FeCo₂Ni₂Pt in Cm, no. 8, 2/2 SL by PET-OMat-S (machine-learned potential) → B0 168 GPa
InBiTeSe in R3m, no. 160, 1/1 SL by BLYP → B0 20 GPa
Nb₂Ru₃Ge₂ in R3m, no. 160 by PET-OMat-S (machine-learned potential) → B0 204 GPa
Mn2Co2Pt2AlGa in P-4m2, 1 + 1 superlattice by PET-OMat-S (machine-learned potential) → B0 171 GPa